According to PBEsol, LaPdCuLi (space group R3m) has a DOS within ~0.2 eV of EF of 0.501 states/eV per atom and an average electron speed at the Fermi level of 4.289 10⁵ m/s. At the MS-B86bl level, TmAgSe2 (space group P-42_1m, no. 113) shows a DOS within ~0.2 eV of EF of 0.891 states/eV per atom, a spin polarization near EF of -75.89 % and a largest single-site spin moment (m_max) of 1.642 μB. At the LDA level, Pt2AlSi (space group P21/m) shows a DOS within ~0.2 eV of EF of 0.227 states/eV per atom. According to vdW-DF, La2MnIr4As3 (space group P-4m2, no. 115) (remark: not the ground state) has a DOS within ~0.2 eV of EF of 0.530 states/eV per atom, a spin polarization near EF of 3.98 % and a largest single-site spin moment (m_max) of 2.304 μB.